Calculations on monoclinic Hf4Zr2TiIrSi8 (Pm) with r²SCAN yield a mean bond length at the Ti site for 7-fold coordination of 2.685 Å and a mean bond length at the Zr site for 7-fold coordination of 2.731 Å. With PBE+D3(BJ), we obtain for monoclinic NbMoS4 (Cm) a formation energy per atom of -1.1 eV per atom. With PBE, we obtain for silicon substituting for gallium in rhombohedral LaGaO3 (R-3c) (on 1 of 6 sublattice sites) a substitution energy E_sub of -0.1 eV. Calculations on a neutral zirconium-on-hafnium antisite defect in rhombohedral HfZrCN (R3m) (referenced to the elemental phases, 28 atoms per supercell, biaxial ε_∥ = +2% in (0001)) with PET-OMAD-S (machine-learned potential) yield a formation enthalpy of 0.0 eV. With HSE06, we obtain for a 2D sheet of rhombohedral BiSbSeTe2 (R3m) (thickness of 2 layers) (remark: doubtful) an ionisation energy of 5.2 eV. With PBE, we obtain for trigonal RbK2AgCr2O8 (P-3m1) (remark: doubtful) a directional harmonic mean hole mass ⟨1/m_h*⟩⁻¹ of 6.589 m₀. Calculations on orthorhombic Sc2AlInN4 (Cmmm) with PBE yield a B_0 of 193 GPa. With LDA, we obtain for 1T-SnSe2 (P-3m1) a formation energy per atom of -0.3 eV per atom. As measured, it has a formation enthalpy of -124.7 kJ/mol, or -0.4308 eV/atom (298 K). Calculations on a neutral vacancy on the lead sublattice (site 2 of 2) in tetragonal Pb2ZrTiO6 (P4mm) (30-atom host supercell, chemical potentials taken from the elemental phases) with MACE-MPA-0 (machine-learned potential) yield a formation enthalpy of 3.6 eV. With PBEsol, we obtain for oxygen substituting for nitrogen in rhombohedral Zr4C3N (R-3m) (on 1 of 4 sublattice sites) a substitution energy E_sub of -1.8 eV. With PBE+D3(BJ), we obtain for a sheet of Sb2Te3 (R-3m) (2 layers) a mean nearest-neighbour (NN) spacing of 3.028 Å, a separation of the outermost nuclei along the surface normal of 17.38 Å and an average interlayer distance d of 10.01 Å. With LDA, we obtain for a thin film exposing the (110) face of Li2AgPb (thickness ~9 Å, Mg replacing the outermost Pb atoms) an electron work function of 3.8 eV.